Calculated properties

* reactant complex of the gas-phase ligand exchange IrCp(CO)2 + AlCl3 → IrCl(CO)2 + AlCpCl2, singlet: PBE0-D3(BJ)//ωB97X-D3(BJ) (remark: not checked against measurements) H(298 K) − ΣH(free reactants, 298 K) -127.8 kJ/mol
* scission of surface-bound CCCHCHCC into surface-bound CCHCHCC and a carbon adatom on the Al/Ni termination of NiAl(110): r2SCAN+rVV10//rev-vdW-DF2 (remark: not checked against measurements) ΔrE for separately adsorbed species 0.49 eV
* the aqueous conversion of [Ni(C7H3NO4)(H2O)3] (octahedral, triplet, ligand bound by 2 carboxyl O and 1 ring N) to [Ni(C7H3NO4)(H2O)4] (octahedral, triplet, ligand bound by 1 carboxyl O and 1 ring N), balanced by liquid water; ligand, in any protonation state: dipicolinate: r2SCAN-D4/SMD//B3LYP-D4 with no outer waters (remark: not checked against measurements) ΔG°(25 °C) 17.0 kJ/mol
* non-crystalline InGaZnO₄, O atom (bonded to 1 In, 1 Ga and 1 Zn; 2.93 Å from the defect) at an O vacancy (charge +2; the missing O was bonded to 1 In, 2 Ga and 1 Zn; nearest metals Ga at 2.2 Å, Ga at 2.2 Å, In at 2.3 Å, Zn at 2.7 Å and In at 3.3 Å): LAK on r2SCAN geometries (remark: such values missed their lab check; a learned potential made the glass) C_Q(¹⁷O) 3.69 MHz
* gaseous NFCl, name: chlorofluoronitrogen: ωB97M-V//ωB97X-D3(BJ) (remark: a ground state's spin is unsure) Cl 3p weight in the excess-electron MO of the fragmented anion 96 %, excess-electron orbital RMS radius, dissociated anion 1.3 Å
* non-crystalline In₂O₃, O atom (bonded to 4 In; to 3 In without the defect; 2.91 Å from the defect) at interstitial H (charge -1; as a hydroxyl; nearest metals In at 2.2 Å, In at 2.4 Å, In at 2.5 Å, In at 3.0 Å and In at 3.4 Å): DFT (r2SCAN) (remark: such values missed their lab check; a learned potential made the glass; it may ionize in a larger cell; metals trap two of the electrons, and in HSE06 such forms are almost never as stable as charge +1) C_Q(¹⁷O) -4.18 MHz, electric field gradient asymmetry parameter 0.55
* gaseous Ir(NH3)⁻, triplet, in loosely held pieces, anion of: ammineiridium: B2GP-PLYP-D3(BJ)//ωB97X-D3(BJ) (remark: the singlet is spin-contaminated, so the true gap is probably about twice this) singlet–triplet splitting ΔEST (singlet minus triplet, no ZPE) 0.47 eV
* amorphous SiO2 with 4.1 OH per nm², reaction Mo(CO)6 → Mo(CO)5* + CO at a full inhibitor layer of pivalic acid (bound by tBuCOOH + OH* → C5H9O2* + H2O; 2.8 per nm²), less one molecule per cell,, 1.45 nm² cell, gas at 10 Pa: transition-state theory on ωB97M-V//r2SCAN+rVV10 (remark: not checked against measurements; one patch of a glass that a learned potential made; the slab has a lower form; with estimated vibrations) log10 of the first-order rate constant for reaction of the adsorbed species, in s⁻¹, at 250 °C 0.5
* reaction NH2* + NH* → NH3* + N* on Mo/N-terminated β-Mo2N(001): harmonic transition-state theory on RPBE//rev-vdW-DF2 (remark: the program warned about an electronic state) common logarithm of the rate constant of the back reaction in s⁻¹ per site, at 300 °C and unit coverages 5.3
* dissociation of adsorbed CH₂CH into adsorbed CH₂C and an adsorbed H atom on Si-terminated MnP-type RhSi(011) (axes b < a < c): optB88-vdW//rev-vdW-DF2 (remark: not checked against measurements) ΔrE for separately adsorbed species 0.64 eV
* gas-phase dissociation BCl2(O2CH)⁺ → BCl2 + O2CH⁺ (rearranged): ωB97M-V//ωB97X-D3(BJ) (remark: not checked against measurements) ΔE_diss(0 K) 2.60 eV
* AlRu (Pm3̄m, cubic), suspended 0.82 nm diameter [100]-oriented nanowire, 12 atoms per repeat, as Al6Ru6: DFT (r2SCAN) fractional coordination loss 1 − ⟨Z⟩/Z_bulk of the ideal cut (neighbors within 3.1 Å) 31 %, share of atoms with fewer nearest neighbours than in the bulk (ideal cut) 83 %